{"compound": "Ge3Sn2SiN8", "space_group": "Pm", "method": "AM05", "remark": "doubtful: it includes the strain energy of another functional's geometry", "ΔH_mix relative to Ge3Si3N8 (P-6) and Ge3Sn3N8 (P-6) [meV atom⁻¹]": 51.87}
{"compound": "monoclinic Ge3SnSi2N8", "space_group": "Pm, #6", "method": "DFT-PBEsol", "ΔH_mix relative to Ge3Si3N8 (P-6) and Ge3Sn3N8 (P-6) [meV atom⁻¹]": 53.42}